Simulation summary

CHfNZr (space group P3m1), neutral Zr antisite on the Hf site (Zr_Hf) (site 1 of 3), 36-atom cell
functional: r²SCAN
mean radial displacement of the defect's first coordination shell (positive outward): 0.022 Å
largest displacement of a host atom: 0.026 Å

SnGe (space group Cm), Si substituting for Ge (site 4 of 4), 1 in 16
functional: DFT-LDA
density of states N(E) averaged over approximately EF ± 0.4 eV: 0.117 states/eV per atom

tantalum disilicide (TaSi2) (space group P3112), Re atom occupying a Si lattice site (Re_Si), 1 in 18
functional: r²SCAN
cell length a: 4.774 Å
c-axis length: 6.640 Å
average bond length at the dopant site (14 nearest neighbors): 2.846 Å
ΔV_atom/V_atom: 1.095 %

AlGaMgO4 (space group C2/m), neutral Ga vacancy (V_Ga), 42-atom cell, from the pure elements
functional: r2SCAN+D3(BJ)
remark: doubtful: it includes the strain energy of another functional's geometry
defect formation enthalpy ΔHf: 9.1 eV

RbSTl (space group P3m1), (11-20) slab, 6.4 Å film
functional: HSE
calculated energy band gap: 2.2 eV

Cu4S7SeSn2Zn2 (space group P1), close pair
functional: HSE
closest separation of the Se atom pair: 3.753 Å

Ba2Hf3O8 (space group C2/m), (110) slab, 17.1 Å film
functional: r²SCAN
surface energy per unit area: 1.0 J/m²

AgCd2GaSe4 (space group I-42m), (100) slab, 15.0 Å film
functional: HISS
remark: doubtful: it includes the strain energy of another functional's geometry
surface energy per unit area: 0.6 J/m²

C6Hf3NbTa2 (space group P-1), P atom occupying a C lattice site (P_C) (next to 3 Hf, 2 Nb and 1 Ta), 1 in 12
functional: GGA-PBEsol
energy of substitution: 1.3 eV

CuRuTa (space group I4mm)
functional: r²SCAN
cell length a: 3.235 Å
c-axis length: 8.297 Å

Li2MgN2Zn (space group R3m), (11-20) slab, 8.7 Å film
functional: SCAN+rVV10
remark: doubtful: it includes the strain energy of another functional's geometry
surface energy per unit area: 1.5 J/m²

Hf5IrGa2 (space group Fmmm), Sc substituting for Hf (6-fold site), 1 in 20
functional: GGA-PBEsol
density of states N(E) averaged over approximately EF ± 0.4 eV: 1.002 states/eV per atom

ZrCoNiSn (space group F-43m)
functional: r²SCAN
remark: doubtful: a missing or small moment may come from starting with too little spin, or none
cell length a: 6.240 Å

GaLa4Sb (space group C2/c)
functional: r²SCAN
enthalpy of formation: -0.7 eV/atom

LaS2Y (space group R-3m), (11-20) slab, 3.9 Å film
functional: HSE
calculated energy band gap: 0.0 eV

Pt2Cu (space group P-1), neutral Pt vacancy (site 2 of 4), 36-atom cell, Pt-rich
functional: SevenNet-l3i5 (machine-learned potential)
defect formation enthalpy ΔHf: 1.1 eV

La2Rh2Zn (space group C2/c), (001) surface, 11.5 Å film
functional: rVV10
remark: doubtful: it includes the strain energy of another functional's geometry
surface energy per unit area: 1.4 J/m²

ClHgTl, film, in (100) orientation,, about 9 Å thick (on the ordered crystal's own axes), with F for the outermost Cl
functional: SCAN+rVV10
CBM depth below vacuum: 3.5 eV

C2Nb4SnZn (space group P-6m2), neutral C vacancy (V_C), 32-atom cell
functional: HSE
density of states N(E) averaged over approximately EF ± 0.4 eV: 0.436 states/eV per atom

ε-molybdic anhydride, Fe atom occupying a Mo lattice site (Fe_Mo), 1 in 8
functional: HISS
calculated max. energy gap near EF: 3.167 eV
calculated HOMO-LUMO energy gap ΔEHL: 3.167 eV
M_tot per cell: 4 Bohr magnetons
largest atomic spin magnetic moment: 4.106 Bohr magnetons
experiment: undoped MoO3 (Pnma): band gap = 2.9 eV (crystalline)

AsPt (space group P63/mmc)
functional: r2SCAN+D3(BJ)
density of states N(E) averaged over approximately EF ± 0.2 eV: 0.478 states/eV per atom
average Fermi velocity: 6.636 10⁵ m/s

Zr4NO (space group I41md)
functional: r²SCAN
remark: doubtful: it includes the strain energy of another functional's geometry
enthalpy of formation: -1.7 eV/atom

Fe6Co6NiPt (space group Amm2)
functional: r²SCAN
remark: doubtful: the cell and its end members may not have kept one structure
mixing enthalpy with respect to I4mm Fe3Co3Ni and I4mm Fe3Co3Pt: 28.88 meV atom⁻¹

As2Cs5Cu (space group R-3m), (10-10) slab, 8.8 Å film
functional: HSE12s
work function φ: 1.6 eV

CGe6 (space group R3m)
functional: r²SCAN
cell length a: 3.818 Å
c-axis length: 65.69 Å

hexagonal GaInO3 (space group P63/mmc), Ni atom occupying an In lattice site (Ni_In), 1 in 6
functional: r²SCAN
M_tot per cell: 1 Bohr magnetons
largest atomic spin magnetic moment: 1.026 Bohr magnetons

CaO8P2Ti (space group C2/m), neutral P interstitial (P_i), 36-atom cell
functional: HSE
calculated max. energy gap near EF: 2.593 eV
calculated HOMO-LUMO energy gap ΔEHL: 1.654 eV
M_tot per cell: 1 Bohr magnetons
largest atomic spin magnetic moment: 0.751 Bohr magnetons

Cu2PtRh (space group R3m)
functional: r²SCAN
cell volume per atom: 13 A^3/atom

BeS2Zn (space group Cm), (11-20) slab, 7.2 Å film
functional: r²SCAN
ionization potential (IP): 6.6 eV

Zn8S4Se3Te (space group Pmm2), neutral Se-on-S antisite (site 2 of 2), 32-atom cell
functional: HSE
calculated max. energy gap near EF: 1.901 eV
calculated HOMO-LUMO energy gap ΔEHL: 1.901 eV

Mg2Sc6CO (space group Fm-3m)
functional: r2SCAN+D3(BJ)
density of states N(E) averaged over approximately EF ± 0.4 eV: 0.789 states/eV per atom

Ni4O8Sr (space group R-3m), Re atom occupying a Ni lattice site (Re_Ni) (site 1 of 2), 1 in 8
functional: r²SCAN
density of states N(E) averaged over approximately EF ± 0.4 eV: 0.308 states/eV per atom
electron spin polarization in an energy window around EF: 47.67 %
M_tot per cell: 6.953 Bohr magnetons
largest atomic spin magnetic moment: 1.585 Bohr magnetons